| Formula | Symmetry | System | Method | Calculated bandgap energy [eV] |
|---|---|---|---|---|
| HfPdAu2 | No. 59 | - | HISS | 0.0 |
| Pd5Zn4Al | No. 123 | (110) surface plane, film thickness 6.6 Å | HSE12s | 0.0 |
| Na2ScO6I | No. 148 | - | HSE06 | 4.4 |
| HgGaSbTe | No. 160 | (11-20) surface plane, film thickness 6.6 Å | PBEsol | 0.3 |
| Cs3Ag2Cl3I2 | I4/mmm | - | HSEsol | 2.1 |
| BaFe2H6 | No. 191 | (10-11) surface plane, film thickness 9.2 Å | HISS | 0.0 |
| Y3PtZn3Si2 | - | slab cut parallel to the (10-10) plane, thickness: approx. 12 Å, indexing: ordered cell, substitution: Lu for outermost Y | HSE06 | 0.0 |
| LaHCl2 | No. 63 | - | r²SCAN+D3(BJ) | 4.6 |
| CaHfS3 | Pnma | (100) surface, 7.0 Å film | HSEsol | 2.9 |
| Mn2ZnC | No. 160 | (11-20) surface plane, film thickness 4.2 Å | PBEsol | 0.0 |
| TiTaW | No. 156 | (11-20) surface plane, film thickness 4.5 Å | HSE12s | 0.0 |
| AlGa3Te2SSe | No. 8 | - | GW (G₀W₀@PBEsol) | 1.3 |
| Mg5VO6 | No. 12 | (010) surface plane, film thickness 4.5 Å | r²SCAN+D3(BJ)-ATM | 0.0 |
| lead hexafluorozirconate | No. 67 | (110) surface plane, film thickness 6.2 Å | r²SCAN+rVV10 | 5.7 |
| SnHgS2 | No. 2 | (010) surface plane, film thickness 10.4 Å | HSEsol | 0.0 |
| NbCo | No. 194 | (10-10) surface plane, film thickness 12.9 Å | HSE06 | 0.0 |
| Ta7Nb | No. 139 | (100) surface plane, film thickness 4.6 Å | vdW-DF2 | 0.0 |
| TiTa6W5 | No. 71 | (001) surface plane, film thickness 6.8 Å | HSE06 | 0.0 |
| Zr2NbTe6 | No. 12 | two-dimensional (2D) nanosheet, layer number N = 1 | HSE06+D3(BJ) | 0.0 |
| Ta8Au | No. 139 | - | HSE06 | 0.0 |
| Li2PbGeSe4 | I-42m | - | HSE06 | 2.4 |
| Ta4VRe6Si | Amm2 | - | r2SCAN | 0.0 |
| PtPd3As | No. 12 | - | r2SCAN | 0.0 |
| VTc | No. 221 | - | PBEsol | 0.0 |
| NdAgSn | No. 186 | - | MS1 | 0.0 |
| Pb3SnS4 | C2/m | (010) surface, 8.3 Å film | HSE03 | 1.6 |
| K2Na2ThO4 | C2/m | - | HSE06 | 3.3 |
| HgGeSe | No. 156 | (11-20) surface plane, film thickness 5.9 Å | PBEsol | 0.4 |
| Ir2CoPt | No. 99 | (110) surface plane, film thickness 5.7 Å | vdW-DF2 | 0.0 |
| Rh8Ni | I4/mmm | (110) surface, 16.9 Å film | HSE06 | 0.0 |
| Sr2Mn2SnO8 | No. 12 | (110) surface plane, film thickness 10.4 Å | HSE06 | 2.8 |
| Nb4WAl | No. 12 | - | HSE12s | 0.0 |